{"compound": "ilmenite-type SnCaO3", "system": "gold dopant on a tin site, 25% Au substitution", "method": "HSE06 hybrid DFT", "lattice constant a [Å]": 5.483, "lattice constant c [Å]": 15.33, "mean distance from the doped site to its 6 nearest neighbours [Å]": 2.111, "change in volume per atom [%]": 0.361}
{"compound": "NaAgIn2Te4", "space_group": "I-42m", "method": "DFT (PBEsol)", "elastic constant C44 [GPa]": 9.25, "Poisson's ratio (Hill average)": 0.383, "longitudinal speed of sound in a polycrystal [km/s]": 2.952, "transverse speed of sound in a polycrystal [km/s]": 1.287, "elastic Debye temperature [K]": 132.5}
{"compound": "orthorhombic TiSe5", "space_group": "Cmcm", "method": "rSCAN", "remark": "doubtful: it includes the strain energy of another functional's geometry", "energy of formation [eV/atom]": -0.64}
{"compound": "tetragonal Ti2Ge", "space_group": "I4/mmm", "system": "(001) face, 21.4 Å thick", "method": "HSE06 hybrid DFT", "remark": "doubtful: it includes the strain energy of another functional's geometry", "surface energy [J/m2]": 1.68}
{"compound": "tetragonal InMgPt4La4", "space_group": "P4/m", "method": "PET-OMAD-S (machine-learned potential)", "energy of formation [eV/atom]": -1.03}
{"compound": "orthorhombic Co2FeGe2", "space_group": "Pmma", "method": "MACE-MPA-0 (machine-learned potential)", "volume [Å³/atom]": 12.9}
{"compound": "Sr2ScZrO6", "space_group": "C2/m", "system": "F substituting for O (3-fold site), 1 in 18", "method": "DFT (PBEsol)", "substitution energy [eV]": -3.39}
{"compound": "monoclinic Ni8PdPt6", "space_group": "C2/m", "system": "neutral nickel on the platinum site (site 1 of 2), 30 atoms per supercell", "method": "r2SCAN meta-GGA", "mean outward shift of the defect site's first shell of neighbours [Å]": -0.040, "largest shift of a host atom [Å]": 0.090}
{"compound": "monoclinic Sc4YN5", "space_group": "C2/m", "system": "neutral yttrium on the scandium site (site 2 of 2), 30 atoms per supercell", "method": "DFT-LDA", "calculated gap between filled and empty levels [eV]": 0.000}
{"compound": "monoclinic Al3In3As4Sb2", "space_group": "Cm", "system": "neutral antimony on the indium site (next to 3 As and 1 Sb), 36 atoms per supercell", "method": "M08-HX", "calculated widest gap near the Fermi level [eV]": 2.511, "calculated gap between filled and empty levels [eV]": 2.511}
{"compound": "Mg4La5Al", "space_group": "P4/mmm", "system": "(110) surface, 8.2 Å film", "method": "DFT (PBEsol)", "work function [eV]": 3.30}
{"compound": "monoclinic SnMo2WS8", "space_group": "Pm", "system": "free-standing 2D crystal, 1L", "method": "rev-vdW-DF2", "energy of formation [eV/atom]": -0.65}
{"compound": "monoclinic VTa4HfC4", "space_group": "P2/m", "system": "boron dopant on a carbon site (next to 2 Hf, 3 Ta and 1 V), substituted fraction x = 1/16", "method": "DFT (PBEsol)", "density of states within about 0.4 eV of the Fermi level [states/eV per atom]": 0.305}
{"compound": "tetragonal Ni2La3N3P2", "space_group": "I4/mmm", "system": "(100) face, 3.8 Å thick", "method": "r2SCAN+rVV10", "density of states within about 0.2 eV of the Fermi level [states/eV per atom]": 0.494}
{"compound": "cubic CrMo", "space_group": "Fd-3m", "system": "(001) face, 12.0 Å thick", "method": "DFT (PBEsol)", "remark": "doubtful", "surface energy [J/m2]": 3.52}
{"compound": "tetragonal Ni2Mn", "space_group": "I4_1/amd", "system": "(001) face, 16.2 Å thick", "method": "r2SCAN meta-GGA", "net moment [μB/atom]": 1.65}